## monoclinic Cu16 Ge7 S32 Th1 Zn8 in Cm, no. 8
B3LYP results
formation energy: -0.65 eV atom⁻¹

## Zn2Al in I4/mmm, (105) surface, slab: large
BEEF-vdW, on RPBE's structures results
remark: relaxed again to a volume 8% larger than its try's
E_ads(Cl) from BEEF-vdW: -1.56 eV
ΔE_OH* (BEEF-vdW): -1.28 eV
ΔΔE_ads(Cl − OH) from DFT with BEEF-vdW: -0.28 eV

## cubic B1 Er1 Ir3 in Pm-3m, no. 221
r²SCAN results
volume: 14.6 Å3/atom

## triclinic Fe5 O9 Zn1 in P-1, no. 2
r2SCAN+U results
density: 5.34 g/cm³
ΔE vs. competing phases: 50 meV atom⁻¹
Fermi-level density of states: 0.13 per eV per atom

## triclinic As1 H1 O3 in P1, no. 1
r2SCAN+D4 results
formation energy: -1.18 eV atom⁻¹

## rhombohedral Ba3 Ga12 La5 in R-3m, no. 166
r2SCAN+rVV10 results
volume: 28.3 Å3/atom

## rhombohedral Cu1 Mo14 O77 V13 in R3, no. 146
HSE06 results
calculated band gap including spin-orbit coupling: 0.79 eV

## rhombohedral Ca2 Pt2 Y1 in R-3, no. 148, hydrogen at an interstitial site
r²SCAN results
binding energy Eb of one inserted H atom: 0.75 eV
effective volume of one added hydrogen atom: -5.1 Å3
change in total magnetic moment of the cell on adding one H atom: 0.00 μ_B